Calculations on the reaction O-AlMeCl* + OH → O-AlMe(OH)* + Cl (ligand's substitution by a radical; following O-H* + AlMe2Cl → O-AlMeCl* + CH4; the grafted Al is bonded to one O and one OH of the surface) on hydroxylated α-cristobalite SiO₂(101) with 4.9 single silanols per nm² (surface cell area 1.63 nm²) with HSE06-D3(BJ)//r2SCAN+rVV10 (remark: not checked against measurements; no saddle was found) yield an overall barrier (largest rise from any state to a later one, desorption included) of 0.42 eV. With r2SCAN ΔSCF on r2SCAN+rVV10 geometries, we obtain for an I atom (bonded to Ti of the surface) of reacted SiH2I2 (split into FH2ISi (with F from the slab, with no bond to the surface) and I (on Ti)) on F-covered anatase TiO₂(101) surface with 5.2 nm⁻² terminal and 5.2 nm⁻² bridging F (surface coverage 0.86 nm⁻²) (remark: its lab check passed, but had no case like this; other products may be lower) a core-level I 3d5/2 binding energy (from the vacuum level of the adsorbate-free surface, calibrated to one measured line) of 625.65 eV. Calculations on a defect pair of S replacing O and Ca replacing Hf in monoclinic HfO₂ in P2₁/c, #14 (charge 0, on the O site with 3 Hf at 2.04 to 2.14 Å, atom: Ca with 6 O at 2.15 to 2.38 Å and 1 S at 2.67 Å, part of the defect) with PBEsol ΔSCF on r2SCAN geometries (remark: such values missed their lab check, which had only other elements) yield a core-level Ca 2p binding-energy shift (relative to Ca on Hf's site at charge -2) of 0.68 eV. With HISS, we obtain for Cr on Hf's site in HfZrO4 in Pc (net spin 3 μB at charge -1 and 4 μB at charge -2) (remark: this method missed its lab check) a transition level above valence band (-1/-2) of 4.62 eV and a transition level below conduction band (-1/-2) of 1.88 eV. With r2SCAN on r2SCAN+rVV10 geometries, we obtain for the adsorbed product of the step O-H* + WF6 → O-WF5* + HF on Ge(100)-2×1 surface saturated with H–Ge–Ge–OH dimers, all oriented the same way within a row (surface coverage 0.78 nm⁻²) (remark: the product may have lower forms) a shift of the vacuum level by the adsorbate (relative to the adsorbate-free surface) of 0.66 eV. With PBEsol on r2SCAN+rVV10 geometries, we obtain for (111)-oriented polar orthorhombic HfO₂ (space group Pca2_1) between short-circuited (0001)-oriented cobalt electrodes (thickness 6 cation layers, hcp-Co strained to the film's in-plane lattice, single domain, abrupt interfaces, cubic fluorite as the polarization reference) (remark: not checked against measurements; an electrode reconstructed) an out-of-plane electric field in the film (negative if it opposes the polarization) of 0.6 MV/cm. Calculations on Cu(CF3C(O)CC(CF3)O) adsorbed on Al/Cu-terminated θ-CuAl2(101) with rev-vdW-DF2 yield a longest C-C bond length within the adsorbate of 1.53 Å, a Cu-O bond length within the adsorbate of 2.10 Å and a longest C-F bond length within the adsorbate of 1.37 Å. Calculations on a defect pair of La replacing Al and C replacing O in sapphire (Al₂O₃) (charge +1, spin 1/2, about C1 symmetry, nucleus: C with 1 O at 1.45 Å, 3 Al at 1.94 to 2.26 Å and 1 La at 2.38 Å, part of the defect and with the most spin) with HSE06 (remark: this charge is never the stable one) yield a principal ¹³C hyperfine value (smallest in size) of -6.26 MHz, a principal ¹³C hyperfine value (middle in size) of -10.9 MHz, a principal ¹³C hyperfine value (largest in size) of 180 MHz and a core-polarization part of the isotropic ¹³C hyperfine coupling of -71.3 MHz. With TASK, we obtain for a Ga vacancy with added 2 H near the interface of Al2SiO5 on GaN(0001) (3.5 Å into the GaN from interface 1, the Ga face, (0001), of GaN against Al2SiO5) (remark: one site in one model; shallow levels aren't counted; includes a wider rearrangement of the stack) a stable charge with the Fermi level at the VBM of GaN of 4 e and a stable charge with the Fermi level at the CBM of GaN of -1 e. Calculations on CH₃OH* → CH₃* + OH* on CO-precovered Mo(110) (12.5 CO/nm²) (1.12 nm² surface supercell) with optB88-vdW//rev-vdW-DF2 (remark: the same calculation in rev-vdW-DF2 missed its lab check on clean surfaces' barriers) yield an activation barrier from the adsorbed reactant of 1.28 eV, a reverse activation barrier from the separately adsorbed products of 1.67 eV, an energy of the transition state relative to the gas-phase reactant of 0.87 eV and an energy of the transition state less that on the clean surface, both relative to the gas of 0.72 eV. Calculations on Li migration by the vacancy mechanism in AuAl2 in Fm-3m (on Al's site, paired with a vacancy of Al) with RPBE on r2SCAN geometries (remark: not checked against measurements) yield a solute-vacancy binding energy (positive if they attract) of 0.13 eV. With ωB97M-V/SMD//B3LYP-D4, we obtain for H₃O⁺-mediated Zr–O bond hydrolysis in ZrF₃–OZr(OH)₃ (ZrO₂ cluster model) in aqueous solution (hydrolytic pathway, 1 M etchant, 3 added explicit waters) (remark: this method missed its lab check; includes the metal's uptake of water; the metal may hold too few waters; forms with a further bridge, which can be much lower, were left out) a Gibbs energy of the reactant complex relative to the separated reactants (25 °C) of -127.5 kJ/mol. Calculations on V_Ga near the interface of pseudomorphic Al₀.₂₅Ga₀.₇₅N on GaN(0001) (in Al₀.₂₅Ga₀.₇₅N, 6.1 Å from interface 2 (GaN (0001̄), N face, against Al₀.₂₅Ga₀.₇₅N), 4 N neighbours) with HSE06 (remark: one site in one model) yield a net spin moment (charge state -2) of 1 μB, a shortest distance across the vacancy, N-N (charge state -2) of 3.52 Å and a largest Hirshfeld spin of one atom, on N (charge state -2) of 0.74 μB. Calculations on the reaction P-O + CH3OH → P-OCH3 + H-O of one molecule with one P-O bond in PSG with a 1:8 P:Si atomic ratio (modeled as Si₃₂P₄O₇₄) (single site picked for low TS energy, d(P–O) = 1.59 Å, attacked P coordination 4 O, leaving O coordination 1 P + 1 Si, ∠P–O–Si = 136°) with PBE0-D3(BJ) on r2SCAN+rVV10 geometries (remark: not checked against measurements; the glass is a bond-switching model) yield an energy of the molecule beside the bond before it reacts (relative to the free gas and the empty glass) of -0.45 eV. With HSE06 on r2SCAN geometries, we obtain for a Zn atom (bonded to 4 O at 1.91 to 2.10 Å) in amorphous In-Zn oxide (In:Zn = 1:3) (defect-free, quenched sample 7) (remark: such values missed their lab check; a learned potential made the glass) a quadrupole coupling C_Q of ⁶⁷Zn of -23.8 MHz. With HISS, we obtain for a defect pair of a missing Ga atom and Cd replacing Ga in wurtzite GaN in P6₃mc, #186 (total magnetization (μB): 0 for q = 0, 1 for q = -1, metastable minimum for q = -1) (remark: the same atoms are lower as another defect; a lower electronic state was found; from an extrapolated curve; such barriers missed their lab check, and real ones can be far lower) a classical capture barrier from the configuration-coordinate curves (hole capture at charge -1) of 0.32 eV. With PBEsol ΔSCF on r2SCAN+rVV10 geometries, we obtain for a C atom (in a molecule with no bond to the surface; bonded to 3 F and C) of intact adsorbed CF3COOH on Si(100)-2×1 surface saturated with H–Si–Si–OH dimers, all oriented the same way within a row (surface coverage 0.85 nm⁻²) (remark: the surface is metastable, as it has a lower form; at best metastable, as a reacted form is lower; less sure, as electrons probably drifted into a level that the hole pulls down) a core-level C 1s binding energy (from the vacuum level of the adsorbate-free surface, calibrated to one measured line) of 297.24 eV. Calculations on the aq. reaction producing HCl + SiH₂(OH)(GeH₃) from HOCl + SiH₃(GeH₃) (1 molar in pure water, molecules treated as undissociated, explicit solvent omitted) with LC-ωPBE-D3(BJ)/SMD//B3LYP-D4 (remark: checked against only a few measurements) yield a Gibbs energy of reaction at 25 °C of -326.9 kJ/mol. With HSE06, we obtain for an In vacancy near the interface of In₀.₅Ga₀.₅As strained in-plane to the InP(001) lattice (0.8 Å deep in InP from interface 1, site coordinated by 2 As and 2 P) (remark: one site in one model; one charge is only metastable; the defect moves or rebonds away from this site; not converged with the cell's size; this method missed its lab check; includes rebonding) a mass-weighted displacement ΔQ between the charge states (+3/+1) of 29.9 amu^½ Å. Calculations on loss of one H atom from adsorbed CH₃C(CH₃)NH to the surface, forming CH₃C(CH₃)N* and H*, on Al-terminated Ni₂Al₃(101̄1) with rev-vdW-DF2 (remark: not checked against measurements) yield a reaction energy (each species adsorbed separately) of -0.10 eV. With LAK on r2SCAN geometries, we obtain for a Ga atom (with a share of the trapped electrons; neighbours O at 1.88, 1.89 and 1.97 Å; nearest metal Zn at 2.38 Å; 4.63 Å from the defect) at an O vacancy holding one H (charge -1; as H on metal; the missing O was bonded to 1 Ga and 3 Zn; nearest metals Ga at 1.7 Å, Zn at 1.8 Å, Zn at 2.3 Å, Zn at 2.6 Å and Zn at 3.1 Å) in a-Ga-Zn-O (cation ratio Ga:Zn = 1:5) (remark: such values missed their lab check; a learned potential made the glass; it may ionize in a larger cell; metals trap two of the electrons, and in HSE06 such forms are almost never as stable as charge +1) a quadrupole coupling C_Q of ⁷¹Ga of -26.1 MHz and a field-gradient asymmetry η of 0.84. Calculations on the band of the bend of OH bonded to Ga and In (one mode per cell) at the reacting site before the step O-H* + SiH3(NiPr2) → O-SiH3* + HNiPr2 on amorphous InGaZnO4 with 6.9 OH per nm² (1.2 nm² cell) with rev-vdW-DF2 (remark: such values missed their lab check in r2SCAN+rVV10; one small patch, and a learned potential made the glass) yield a harmonic wavenumber of 918 cm-1. Calculations on an O atom (bonded to 2 Ga and 2 Zn; to 1 Ga and 2 Zn without the defect; 2.64 Å from the defect) at an O vacancy with one H 2.8 Å away (charge -1; as H on metal; the missing O was bonded to 3 Ga; the metals nearest to the vacant site are Ga at 1.5 Å, Ga at 1.6 Å, Ga at 2.5 Å, Zn at 3.3 Å and Zn at 3.7 Å) in a-Ga-Zn-O (cation ratio Ga:Zn = 1:2) with r2SCAN (remark: not checked against measurements; a learned potential made the glass; metals trap two of the electrons, and in HSE06 such forms are almost never as stable as charge +1; without the cell's charged background, about 0.2 eV higher per unit of positive charge; with the core hole its sign may differ) yield an initial-state O 1s binding-energy shift (relative to its element's mean in the defect-free film) of 0.01 eV and an initial-state O 1s binding-energy shift (relative to the same atom without the defect) of -0.09 eV. Calculations on the transition state in the aqueous oxidation of the Si-Sb bond of SiH2(OH)-SbH2 (a cluster model of antimony-doped silicon) by H2O2 with HF (3 further explicit waters, etchant at 1 mol/L, its parts already together, one-step oxidation; at this point: Si-O forms, Sb-O forms, Si-Sb breaks, O-O breaks and 3 H transfers) with ωB97M-V/SMD//B3LYP-D4 yield a Si-Sb Wiberg bond order (bond to the leaving group) of 0.73, an intrinsic atomic orbital charge on the central Si of 1.00 e, an intrinsic atomic orbital charge on the leaving Sb of 0.02 e and a Si-O Wiberg bond order (forming bond) of 0.50. Calculations on an O atom (bonded to 1 Ga and 3 Zn; 3.15 Å from the defect) at interstitial H (charge -1; as a hydroxyl; nearest metals Zn at 2.4 Å, Zn at 2.4 Å, Ga at 2.6 Å, In at 2.7 Å and Ga at 3.0 Å) in amorphous mixed oxide of indium, gallium and zinc in the atomic proportions 1:3:6 with r2SCAN (remark: such values missed their lab check; a learned potential made the glass; metals trap two of the electrons, and in HSE06 such forms are almost never as stable as charge +1; includes a lasting rearrangement of the glass) yield a quadrupole coupling C_Q of ¹⁷O of -3.24 MHz and a field-gradient asymmetry η of 0.32. With harmonic transition-state theory on RPBE//rev-vdW-DF2, we obtain for the Ru(acac)3* → Ru(CH₃C(O)CHC(CH₂)O)(acac)2* + H* step on ruthenium (101̄5) bearing 1.2 adsorbed acetylacetonate per nm² (1.69 nm² cell, acac: acetylacetonate) (remark: may be too fast, as any rise to the separated fragments isn't counted; the reactant is unbound in this method, so this means little) a log10 of the forward rate constant in s⁻¹ (200 °C) of 9.5, a log10 of the forward rate constant in s⁻¹ (300 °C) of 10.1 and a log10 of the forward rate constant in s⁻¹ (400 °C) of 10.5. With rev-vdW-DF2, we obtain for the dissociation RuO₄* → RuO₃* + O* on the mixed Ru/Si-terminated RuSi(110) surface (CsCl structure) precovered with 16.5 Ru atoms per nm² (0.97 nm² surface supercell) (remark: this method missed its lab check on clean surfaces' barriers; the surface itself rearranges; it may split as it lands; the program warned about an electronic state) an activation barrier from the adsorbed reactant of 0.19 eV. With DD-PBE0 on HSE06 geometries, we obtain for a defect pair of Te replacing As and an As-on-Ga antisite in cubic GaAs (S = 1/2 center, net charge 0, symmetry ~C3v) a net spin on all the As atoms of 0.78 electrons, a net spin on all the Ga atoms of 0.20 electrons and a net spin on all the Te atoms of 0.02 electrons. With HSE06, we obtain for Ce on Ge's site in GeSi3 in P-4m2 (an ordered alloy) a distance from the Ce atom to its nearest neighbour, Si (charge +1) of 2.74 Å, a displacement of the Ce atom from the lattice site (charge +1) of 1.01 Å, a distance from the Ce atom to its nearest neighbour, Si (charge 0) of 2.78 Å, a displacement of the Ce atom from the lattice site (charge 0) of 1.03 Å, a distance from the Ce atom to its nearest neighbour, Si (charge -1) of 2.80 Å and a displacement of the Ce atom from the lattice site (charge -1) of 1.02 Å. With PBEsol + non-self-consistent spin-orbit coupling on rescaled r2SCAN geometries, we obtain for a free-standing (001) slab, 0.55 nm thick, of HfSi₂ in Cmcm, #63 (3-atomic-layer-thick film) a density of states at the Fermi level of 0.523 states/(eV atom). Calculations on an Au atom dissolved interstitially in amorphous W₃₉Si₂₃N₃₈ (seeded in the largest open-volume sites and relaxed, site-averaged) with r2SCAN (remark: this method missed its lab check; a learned potential made the glass; the glass settled further at some sites; single hops understate the barrier to diffusion) yield a barrier of the easiest single hop of 2.29 eV and a solution energy at the easiest hop's saddle (against bulk Au) of 3.04 eV. Calculations on an O atom (bonded to 1 In and 2 Ga; 2.80 Å from the defect) at an O vacancy holding two H (charge 0; as two H on metals; the missing O was bonded to 2 In, 1 Ga and 1 Zn; nearest metals In at 2.0 Å, In at 2.2 Å, Ga at 2.3 Å, Zn at 2.8 Å and Ga at 3.3 Å) in amorphous mixed oxide of indium, gallium and zinc in the atomic proportions 3:1:2 with HSE06 on r2SCAN geometries (remark: such values missed their lab check; a learned potential made the glass; includes a lasting rearrangement of the glass) yield a quadrupole coupling C_Q of ¹⁷O of 5.52 MHz.